DFT results

compound  space group  case  functional  calculated band gap [eV]  measured
orthorhombic PtSi  Pnma  ε$_{biax}$ = +3% in the (100) plane  GGA-PBEsol  0.00  unstrained PtSi (B31, Pnma): band gap 0 eV (a metal, no gap)